DFT results

DFT (PBEsol) gives Al$_4$ZrGeO$_{10}$ in No. 38 a m$_h$* (harmonic average over directions) of 1.280 mₑ.
DFT (r2SCAN) gives PbCd$_2$HgSe$_4$ in No. 40 a m$_h$* (harmonic average over directions) of 0.812 mₑ and an energy relative to the I$\bar{4}$2m ordering of 0.461 meV per atom.
DFT-LDA predicts that C$_{10}$H$_{12}$O$_8$ in No. 2 (pressure: 1 GPa) (remark: doubtful) has a m$_h$* (harmonic average over directions) of 4.729 mₑ.
rev-vdW-DF2 gives CrSCl in Pmmn a m$_h$* (harmonic average over directions) of 0.386 mₑ, a largest on-site spin moment of 2.884 Bohr magnetons, a MAE per atom (> 0 for easy axis) of -0.008 meV per atom, an E$_{MCA}$/V (easy axis positive) of -0.067 MJ/m³ and a m$_L$ (most magnetic element) of -0.021 Bohr magnetons.
HSE06+D3(BJ) predicts that C$_4$H$_5$N$_3$O$_5$ in No. 2 (under biaxial strain of -1.2% in the (001) plane) (remark: doubtful) has a m$_h$* (harmonic average over directions) of 3.953 mₑ.
GLLB-SC gives Pb2CdS2Se in Imm2 (+0.75% shear strain between [001] and [100]) a m$_h$* (harmonic average over directions) of 0.290 mₑ.
GLLB-SC gives Ga4TeSe3 in R3m a m$_h$* (harmonic average over directions) of 0.364 mₑ.
DFT (PBEsol) predicts that Mg$_2$V$_2$O$_7$ in No. 2 (+0.5% [010] uniaxial strain) (remark: doubtful) has a m$_h$* (harmonic average over directions) of 2.478 mₑ.
rVV10 gives C$_2$N$_2$S$_2$Se in No. 62 (pressure: 1 GPa) a m$_h$* (harmonic average over directions) of 1.977 mₑ.
DFT (r2SCAN) gives Sr$_4$PbO$_5$ in No. 139 a m$_h$* (harmonic average over directions) of 0.290 mₑ.
DFT (PBEsol) predicts that Al5As3Se3 in Pmm2 has a m$_h$* (harmonic average over directions) of 0.849 mₑ.
DFT (r2SCAN) predicts that YSc$_2$Al$_2$N$_5$ in No. 139 has a m$_h$* (harmonic average over directions) of 0.357 mₑ.
AM05 predicts that Ba3CaTe2Se2 in Imm2 has a m$_h$* (harmonic average over directions) of 0.391 mₑ.
DFT (r2SCAN) gives Mg$_2$SiO$_4$ in No. 122 (remark: doubtful) a m$_h$* (harmonic average over directions) of 3.805 mₑ.
r2SCAN+rVV10 predicts that C$_{10}$H$_4$O$_2$Se$_4$ in No. 2 (in the unit cell of C$_{10}$H$_4$O$_2$S$_4$) has a m$_h$* (harmonic average over directions) of 1.753 mₑ.
r2SCAN+D3(BJ) gives TiP$_2$O$_6$F$_2$ in No. 147 (remark: doubtful) a m$_h$* (harmonic average over directions) of 4.158 mₑ.
DFT (r2SCAN) predicts that Rb$_2$Na$_3$Br$_5$ in No. 12 (+0.5% [001] uniaxial strain) has a m$_h$* (harmonic average over directions) of 1.398 mₑ, a ΔE vs. the undeformed cell of 0.046 meV per atom and an axial stress under uniaxial loading (tensile positive) of 0.118 GPa.
r2SCAN+D3(BJ) gives SrPbBi$_4$O$_8$ in No. 8 (in the unit cell of BaSrBi$_4$O$_8$) a m$_h$* (harmonic average over directions) of 3.118 mₑ.
DFT (PBEsol) gives SrPbH$_2$O$_2$ClBr in No. 156 (+0.8% [11$\bar{2}$0] uniaxial strain) a m$_h$* (harmonic average over directions) of 1.807 mₑ, a ΔE vs. the undeformed cell of 0.120 meV per atom and an axial stress under uniaxial loading (tensile positive) of 0.329 GPa.
TM gives β-AgGaO$_2$ (+1% biaxial strain in (100), no Poisson relaxation) (remark: doubtful: the gap is so narrow that the bands may be inverted) a m$_h$* (harmonic average over directions) of 4.467 mₑ.
DFT (r2SCAN) predicts that double perovskite LiLa$_2$TaO$_6$ (remark: doubtful) has a m$_h$* (harmonic average over directions) of 2.396 mₑ.
DFT (PBEsol) gives Li$_3$AuS$_2$ in No. 155 (remark: doubtful) a m$_h$* (harmonic average over directions) of 2.731 mₑ.
DFT (r2SCAN) predicts that PbGe$_3$O$_8$ in No. 12 ([010] axis strained by +1.6%, remaining dimensions unchanged) has a m$_h$* (harmonic average over directions) of 1.461 mₑ, a ΔE vs. the undeformed cell of 3.505 meV per atom and an axial stress under uniaxial loading (tensile positive) of 7.194 GPa.
vdW-DF-cx predicts that C$_2$H$_4$N$_2$S$_2$ in No. 14 (remark: doubtful) has a m$_h$* (harmonic average over directions) of 2.610 mₑ.